At the r2SCAN level, GeSi13 in Cm (ε_[010] = +1.6%, uniaxial) shows a length of lattice vector a of 16.72 angstrom, a lattice parameter b of 3.920 angstrom, a unit cell dimension c of 9.422 angstrom, a ρ_calc of 2.536 g/cc, a mean NN distance of 2.358 angstrom and a shortest center-to-vertex distance in the Ge coordination polyhedron of 2.399 angstrom.
At the WC level, ZrNbO4 in R-3m shows a density of electronic states g(E) within roughly 0.2 eV on either side of the Fermi level of 1.035 states/eV per atom.
According to PBEsol, TaW2C2 in P6_3/mmc has a ρ_calc of 15.46 g/cc, a mean NN distance of 2.125 angstrom, a length of lattice vector a of 3.062 angstrom, a unit cell dimension c of 15.16 angstrom and a ⟨d⟩ from the W site to its 3 NNs of 2.100 angstrom.
According to r2SCAN, CdPb4S5 in I4/mmm (ε_[100] = +1%, uniaxial) has an average volume per atom of 25.8 Å3/atom.
At the PBEsol level, LaYMnRh2 in Pmmn shows an average volume per atom of 20.2 Å3/atom.
At the LDA level, LiMgBN2 in I-4m2 shows an average volume per atom of 12.5 Å3/atom.
According to r2SCAN, Nb3VAs4Te4 in C2 (pressure: 6 GPa) has a density of electronic states g(E) within roughly 0.4 eV on either side of the Fermi level of 0.486 states/eV per atom, a spin polarization near the Fermi level of 28.81 % and a largest on-site spin moment of 1.890 μ_B.
According to PBEsol, bismuth(III) sulfide in Pccn (+2.4% isotropic strain within the (001) plane) has a calculated bandgap of 1.28 eV. As measured, unstrained Bi2S3 (phase not stated) has a band gap of 1.3 eV (direct, approximate).